DFT-PBE run on Al2Pt3Ti3 in P63/mcm, hexagonal finished: calculated bandgap = 0.00 eV